When PtPdNi2Si4 [Pm] (-3.6% biaxial strain in the (010) plane) is calculated with RPBE, the DOS within ~0.2 eV of EF is 0.326 states/eV per atom, the E_strain is 16.47 meV/atom and the average of the two in-plane principal stresses (tension taken as positive) is -5.375 GPa.

When orthorhombic copper germanium selenide (under biaxial strain of +0.5% in the (001) plane) is calculated with WC, the DOS within ~0.2 eV of EF is 0.158 states/eV per atom.